First-principles data

Q: What does DFT (PBEsol) give for Ag2LaRh (space group Cmcm)?
A: The mean atomic volume is 20 Å³/atom.

Task: estimate the SevenNet-l3i5 (machine-learned potential) result for FePt₆Zn (space group P4/mmm).
Answer: mean atomic volume 15 Å³/atom